DFT results

| crystal | symmetry | method | a [angstrom] | observed |
|---|---|---|---|---|
| cubic perovskite KMnF3 | Pm-3m | DFT (PBE) | 4.252 | a = 4.19 Å (perovskite, 298 K, cubic or pseudocubic cell) |